First-principles data

Compound & System & Theory & Remark & Result \\
\hline
Pt substituting for one Ru atom at a depth of 4.2 Å in Ru(0001) & - & BEEF-vdW on rescaled rev-vdW-DF2 geometries & the same calculation in rev-vdW-DF2 missed its lab check on pure metals & reaction energy ΔE for host + Pt(s) → Pt-substituted host + Ru(s) -0.02 eV \\
gas-phase reaction HfCp2Cl2 + SiH3NHSiH3 → Hf(N(SiH3)2)CpCl2 + CpH & second reactant: a molecular model of an imide bridge; surface modeled: silicon nitride & PBE0-D3(BJ)//ωB97X-D3(BJ) & not checked against measurements & activation enthalpy ΔH‡ at 298 K for the singlet pathway from isolated reactants 108.1 kJ mol⁻¹ \\
Rh substitutional at the W site of freestanding single-layer 2H-WS$_2$ & - & rev-vdW-DF2 & such values missed their lab check & acceptor level (0/-) above E$_v$ 1.31 eV; acceptor level (0/-) below E$_c$ 0.56 eV; (0/-1) charge transition level relative to the vacuum level -4.62 eV; double acceptor level (-/2-) above E$_v$ 2.53 eV; double acceptor level (-/2-) below E$_c$ -0.67 eV; (-1/-2) charge transition level relative to the vacuum level -3.40 eV \\
normal O site near the interface of an amorphous Al$_2$O$_3$ film on amorphous InGa$_3$Zn$_2$O$_8$ & 0.7 Å into the amorphous Al2O3 from interface 1, total charge +1, reaction: O-H → H on another O, sought towards the channel's middle & r²SCAN + transition-state theory with a kT/h prefactor & one path at one site in one model; not checked against measurements & zero-point-corrected log10 of the reverse reaction rate in s⁻¹ at 125 °C -4.2; zero-point-corrected log10 of the reverse reaction rate in s⁻¹ at 400 °C 3.0 \\
MoO$_2$Cl$_2$ precursor or reactant on an unpassivated monoclinic HfO$_2$(001) surface & not dissociated, surface concentration 0.95E14 cm-2 & HSE06-D3//r²SCAN+rVV10 & not checked against measurements; partly dissociated, with a bond stretched by over 18%; the surface is metastable, as it has a lower form; at best metastable, as a reacted form is lower in r2SCAN+rVV10; a bond of the surface opens & binding energy to the surface (negative if bound) -4.04 eV \\
Si-O bond breaking by OH⁻(aq) in SiO$_2$ modeled as a Si(OH)$_3$-OSi(OH)$_3$ cluster & no further explicit waters, etchant at 1 mol/L, associative path & LC-ωPBE-D3(BJ)/SMD//B3LYP-D4 & this method missed its lab check; with so few waters the separated reactants lie too high, so the etchant seems too reactive & activation free energy at 25 °C (largest rise from the reactants or any earlier minimum) 37.1 kJ mol⁻¹; log10(k$_{Eyring}$/s⁻¹) per bond at 25 °C with 1 mol/L etchant 6.3 \\
α-Al$_2$O$_3$(0001) hydroxylated to 15.3 bridge-bonded OH per nm² & ordered monolayer of the aminosilane C15H35NSi (O-H* + R-SiMe2(NMe2) → O-SiMe2R* + HNMe2, R = undecyl), areal density 3.41 nm⁻², 2-molecule supercell & optB88-vdW on rev-vdW-DF2 geometries & this kind of calculation missed its lab check; such changes were mostly too negative & work function change upon coating (vacuum level shift, no band bending) 0.46 eV \\
La_Hf + V_O complex at the (100)-plane 180° domain wall in Pca2₁ orthorhombic HfO$_2$ & with the tetragonal pattern reversed and the polar layers in register, charge +1, defect at (0, 0, 0) and (0.25, -0.25, -0.25) of the non-polar parent's cell, 3-fold O site, one defect per 51 Å² of wall & LDA on r²SCAN+rVV10 geometries & not checked against measurements; uncorrected for its images' field, which can attract the wall & magnitude of the defect energy difference between the two domains 0.233 eV \\
gas-phase dissociative ionization e⁻ + tBuSH → tBu + SH⁺ + 2 e⁻ & parent molecule: tert-butanethiol & CCSD(T)//ωB97X-D3(BJ) & not checked against measurements & thermodynamic threshold (T = 0 K) 13.42 eV \\
the gas-phase reaction Zr(MeCp)2Me(OMe) + HF → Zr(MeCp)2F(OMe) + CH4 & - & r²SCAN-D4//PBE0-D3(BJ) & not checked against measurements & reaction enthalpy at 298 K -219.4 kJ mol⁻¹ \\
oxygen vacancy near the a-Al$_2$O$_3$/a-InGaZn$_4$O$_7$ interface & 2.1 Å into the amorphous Al2O3 from interface 2, total charge +2, reaction: H in the O vacancy + H on a nearby anion → the vacancy + H2 & r²SCAN + transition-state theory with a kT/h prefactor & one path at one site in one model; the products have a lower arrangement; not checked against measurements & zero-point-corrected log10 of the reverse reaction rate in s⁻¹ at 125 °C 10.1; zero-point-corrected log10 of the reverse reaction rate in s⁻¹ at 400 °C 11.5 \\
gaseous SiBrI3 & 10 Pa in N$_2$ carrier gas at 100 Pa & unimolecular rate theory on ωB97M(2)//PBE0-D3(BJ) & the same calculation in ωB97M-V missed its lab check on main-group rates & log10 of the upper-bound overall first-order rate of one-step unimolecular decomposition in s⁻¹ at 100 °C -22.4; log10 of the upper-bound overall first-order rate of one-step unimolecular decomposition in s⁻¹ at 200 °C -14.7; log10 of the upper-bound overall first-order rate of one-step unimolecular decomposition in s⁻¹ at 300 °C -9.8; log10 of the upper-bound overall first-order rate of one-step unimolecular decomposition in s⁻¹ at 400 °C -6.5; temperature for an upper-limit total one-step unimolecular decomposition rate of 0.01 s⁻¹ 620 °C \\